Calculated properties

Crystal	Symmetry	Case	Theory	Remark	Hf 4f binding energy minus that of hafnium substituting for gallium in charge state +1 [eV]	Initial-state contribution to the Hf 4f core-level shift relative to substitutional Hf on the Ga site in charge state +1 [eV]	Hf 4f XPS shift due to final-state effects (referenced to hafnium substituting for gallium in the +1 charge state) [eV]
beta-gallium(III) oxide	C2/m	defect pair of Ga-site Hf and Ga-site Mg, charge 0, on the Ga site with 6 O at 1.94 to 2.07 Å, atom: Hf with 6 O at 1.97 to 2.19 Å, part of the defect	r2SCAN ΔSCF	such values missed their lab check, which had only other elements; the frozen core may make Hf's shifts 10 to 20% too large	-0.53	-0.55	0.02